Nb₈C₅N [Cmmm], ε_biax = -1.5% in the (010) plane / LDA / DOS near EF (about ±0.4 eV): 0.413 states/eV per atom / E_strained − E_unstrained: 11.97 meV/atom / average in-plane stress (tensile positive): -10.68 GPa
AuCu₂Sn [Pmmn], strained +2.25% in shear between [001] and [010] / PET-OMAD-S (machine-learned potential) / E_strained − E_unstrained: 0.732 meV/atom / τ: 0.387 GPa